At the r2SCAN+rVV10 level, Pt2AuBi4 (Fd-3m) shows an electron occupation of the 5d subshell per platinum atom of 9.0, a normalized first moment of the occupied Pt 5d projected density of states about E_F of -3.44 eV, an electron occupation of the 5d subshell per gold atom of 9.7, a normalized first moment of the occupied Au 5d projected density of states about E_F of -4.48 eV, an electron occupation of the 6s subshell per bismuth atom of 1.9 and a normalized first moment of the occupied Bi 6s projected density of states about E_F of -10.90 eV. According to r²SCAN, MgPt7Bi2P2 (I4/mmm) has a width of the energy range where the principal components of Re ε differ in sign of 0.00 eV and an average interband dielectric loss factor ε″ over the 800–2500 nm band of 46. At the r2SCAN+rVV10 level, the cesium mercury scandium iodide CsHgScI6 (C2) shows an absolute value of the nuclear quadrupole coupling constant of scandium of 15.7 MHz and a highest zero-field quadrupole resonance frequency of the Sc nuclei of 3.35 MHz. According to r2SCAN+rVV10, the cesium silver gold antimonide Cs4AgAuSb2 (C2/m) has an electron effective mass m* along a direction tilted 4° from the reciprocal axis a* of 0.39 m0, a m_e* at 4° from c of 0.48 m0 and a conduction-band effective mass along b of 0.56 m0. At the r²SCAN level, intermetallic Sc3AuGa5 (P-62m) shows a mean atomic volume of 17.7 Å^3/atom. According to r²SCAN, the calcium magnesium rhodium oxide Ca2MgRhO6 (P2_1/c) has a conduction-band density-of-states effective mass of 2.1 m0, an effective conduction band density of states (300 K) of 7.8e+19 cm^-3, a separation between the lowest conduction band and the next one of the same spin of 0.29 eV, a m_h* of 3.4 m0, a hole DOS effective mass of 3.0 m0 and a N_v at room temperature of 1.3e+20 cm^-3. According to r²SCAN, intermetallic Sr4AgAu (P4/mmm) has a density of states at the Fermi level of 0.82 per eV per atom. According to HSE, Cs4Pa3Si4O17 (C2/m) has a largest sphere-integrated Pa moment magnitude of 0.38 μB. According to r²SCAN, the yttrium iridium tin germanide Y2Ir4SnGe3 (P-4m2) has a reflectivity at 450 nm of 42 %, a reflectivity at 550 nm of 51 %, a reflectivity at 633 nm of 52 % and a reflectivity at 650 nm of 52 %. At the r²SCAN level, Ca3AuN (Pnma) shows a d_NN(Ca–N) of 2.41 Å and a d_NN(Ca–Au) of 3.19 Å. According to HSE, C10H10O2S2 (C2/c) has a calculated direct band gap of 4.60 eV and a calculated band gap in the presence of spin-orbit coupling of 4.55 eV. At the r2SCAN+rVV10 level, K2Cd3Ge2S8 (C2) shows a splitting of the top two valence bands of 0.16 eV.